* TlFe(PO₄)₂ (C2/m): r2SCAN+U Vzz(Tl) -29.7 ×10²¹ V/m², η of the EFG at Tl 0.68, Vzz(Fe) -8.05 ×10²¹ V/m², η of the EFG at Fe 0.04, Vzz(P) -1.08 ×10²¹ V/m², η of the EFG at P 0.24
* CaSb₂P (P4mm): r2SCAN+rVV10 Vzz(Ca) 3.79 ×10²¹ V/m², η of the EFG at Ca 0.00, Ca quadrupolar coupling constant CQ (absolute value) 3.74 MHz, highest-frequency Ca NQR line 0.801 MHz, Vzz(P) 12.1 ×10²¹ V/m², η of the EFG at P 0.00
* RbUO3 (Pm-3m): r2SCAN+U Vzz(Rb) 0.00 ×10²¹ V/m², Vzz(U) 0.00 ×10²¹ V/m², Vzz(O) 1.85 ×10²¹ V/m², η of the EFG at O 0.00, O quadrupolar coupling constant CQ (absolute value) 1.15 MHz, highest-frequency O NQR line 0.344 MHz
* YAgZn (P6₃/mmc): r2SCAN Vzz(Y) -2.07 ×10²¹ V/m², η of the EFG at Y 0.00, Vzz(Ag) 14.3 ×10²¹ V/m², η of the EFG at Ag 0.00, Vzz(Zn) 9.29 ×10²¹ V/m², η of the EFG at Zn 0.00
* Na₉GdGe₄S₁₂ (C2): r2SCAN Vzz(Gd) -5.64 ×10²¹ V/m², η of the EFG at Gd 0.74, Gd quadrupolar coupling constant CQ (absolute value) 173 MHz, highest-frequency Gd NQR line 94.2 MHz
* Sr₃SeF₃ (R3̄): r2SCAN Vzz(Sr) 2.91 ×10²¹ V/m², η of the EFG at Sr 0.58, Sr quadrupolar coupling constant CQ (absolute value) 21.5 MHz, highest-frequency Sr NQR line 3.48 MHz, Vzz(Se) 2.96 ×10²¹ V/m², η of the EFG at Se 0.00
* Ag₂ZnIn (P4/mmm): r2SCAN Vzz(Ag) -0.72 ×10²¹ V/m², η of the EFG at Ag 0.00, Vzz(Zn) 2.52 ×10²¹ V/m², η of the EFG at Zn 0.00, Zn quadrupolar coupling constant CQ (absolute value) 7.42 MHz, highest-frequency Zn NQR line 2.23 MHz
* Cs3TlO2 (Pmmn): r2SCAN+rVV10 Vzz(Tl) 69.2 ×10²¹ V/m², η of the EFG at Tl 0.36, Vzz(O) 5.06 ×10²¹ V/m², η of the EFG at O 0.70, O quadrupolar coupling constant CQ (absolute value) 3.13 MHz, highest-frequency O NQR line 0.870 MHz
* Na₂FeGeF₆ (P1): r2SCAN+U Vzz(Fe) 18.3 ×10²¹ V/m², η of the EFG at Fe 0.02, Vzz(Ge) 3.38 ×10²¹ V/m², η of the EFG at Ge 0.63, Ge quadrupolar coupling constant CQ (absolute value) 16.0 MHz, highest-frequency Ge NQR line 2.58 MHz
* Zn₁₁InGa (C2/m): r2SCAN Vzz(In) 10.7 ×10²¹ V/m², η of the EFG at In 0.60, In quadrupolar coupling constant CQ (absolute value) 200 MHz, highest-frequency In NQR line 32.3 MHz, Vzz(Ga) 2.90 ×10²¹ V/m², η of the EFG at Ga 0.92
* AuPI₃ (P1̄): r2SCAN+rVV10 Vzz(P) 3.64 ×10²¹ V/m², η of the EFG at P 0.66
* Sr₂Au₃Al₆ (P6̄2m): r2SCAN Vzz(Sr) -1.31 ×10²¹ V/m², η of the EFG at Sr 0.00, Sr quadrupolar coupling constant CQ (absolute value) 9.66 MHz, highest-frequency Sr NQR line 1.61 MHz